| compound | case | method | remark | zero-point correction to the activation barrier [eV] |
|---|---|---|---|---|
| clean TiN(100) | reaction Hf(NMe2)3* → Hf(NMe2)2* + NMe2* (further dissociation; following Hf(NMe2)4 → Hf(NMe2)3* + NMe2*; the grafted Hf is bonded to one N of the surface), A = 1.16 nm² per surface cell | r2SCAN+rVV10 | its electronic state is in doubt | -0.05 |